With GGA-PBEsol, we obtain for the Σ65 (11 3 0)[001] symmetric tilt grain boundary in bcc W (remark: not checked against measurements) a work of separation of 5.72 J/m².